Simulation summary

The etch step (*Si)SiF3 + H2O(g) → *SiH + SiF3(OH)(g) (H2O breaking the last Si-Si back bond; once the site has reacted with 2 HF) on Si(111) capped by a monolayer of H, one on each topmost Si (1.15 nm² cell) was studied in ωB97M-V//r2SCAN+rVV10 (remark: not checked against measurements), where its adsorption energy before reaction (negative if bound) equals -0.22 eV, its reaction energy (from the separated reactants to the separated products) equals -1.36 eV, its reaction energy (from the separated reactants to the adsorbed products, before desorption) equals -1.75 eV and its desorption energy of the gaseous product equals 0.39 eV.

The reaction O-H* + Si(nPr)(OMe)3 → O-Si(OMe)3* + C3H8 (first ligand exchange) on α-cristobalite SiO₂(101) with single silanols (one OH per surface Si) at 4.9 per nm² (1.63 nm² cell) was studied in rev-vdW-DF2//r2SCAN+rVV10 (remark: not checked against measurements), where its adsorption energy before reaction (negative if bound) equals -1.05 eV, its reaction energy (from the separated reactants to the separated products) equals -1.81 eV, its reaction energy (from the separated reactants to the separated products, at the best site found) equals -1.96 eV, its reaction energy (from the separated reactants to the adsorbed products, before desorption) equals -1.88 eV and its desorption energy of the gaseous product equals 0.07 eV.

The reaction SiH3CH3(g) → SiH2CH3* + H* (dissociative adsorption) at the two atoms of one dimer (bare Si and bare Si) on clean (2×1)-reconstructed Si₀.₅Ge₀.₅(001) under −2.0% epitaxial strain, matched to Si (2.36 nm² cell) was studied in RPBE//r2SCAN+rVV10 (remark: not checked against measurements; one random arrangement of the alloy), where its adsorption energy before reaction (negative if bound) equals 0.03 eV and its reaction energy (from the separated reactants to the product) equals -1.48 eV.

The reaction PH3(g) → PH2* + H* (dissociative adsorption; PH2 goes to the Ge rest atom and H to the Ge adatom) at an adatom and the nearest rest atom (bare Ge and bare Ge) on clean Ge(111) 2×2 surface with Ge adatoms (1.66 nm² cell) was studied in r2SCAN+rVV10 (remark: not checked against measurements), where its adsorption energy before reaction (negative if bound) equals -0.24 eV and its reaction energy (from the separated reactants to the product) equals -0.95 eV.